Simulation summary

## spinel manganous ferrite(100) surface, outermost layer half a plane of Mn, subsurface 2 O, from the bulk band edges
HSE06 results
ionization potential: 5.41 eV

## tetragonal PbZrO<sub>3</sub> (lead zirconium oxide) (space group I4/mcm), (110) surface plane, outermost layer Pb<sub>2</sub>O<sub>2</sub>, subsurface O, from the bulk band edges
HSE06 results
ionization potential: 5.08 eV

## triclinic Dy<sub>2</sub>CoS<sub>2</sub>O<sub>14</sub>Te<sub>2</sub>(010) surface (space group P-1), outermost layer O, subsurface O and OTe, from the bulk band edges
HSE06 results
remark: 4f levels left out
ionization potential: 7.50 eV

## alpha-YDS(001) surface, outermost layer O, subsurface 2 O, from the bulk band edges
r2SCAN results
ionization potential: 6.61 eV

## monoclinic RuBi<sub>2</sub>O<sub>6</sub>(20-1) surface (space group C2/m), outermost layer O, subsurface O, O and RuO, from the bulk band edges
HSE06 results
ionization potential: 6.69 eV

## TeF4 (space group P212121), (102) surface, ending in half a plane of F over F (out of Te2F3), Te (out of Te2F3), F, half a plane of F and F, from the bulk band edges
HSE06 results
ionization potential: 9.47 eV

## orthorhombic ordered CdTe<sub>0.25</sub>Se<sub>0.75</sub>(001) surface (space group Pmm2), outermost layer half a plane of Cd, subsurface TeSe, from the bulk band edges
HSE06 results
ionization potential: 5.61 eV

## Ca2ScSbO6 (space group P21/c), (10-1) surface, ending in O over O and O, from the bulk band edges
r2SCAN results
ionization potential: 6.69 eV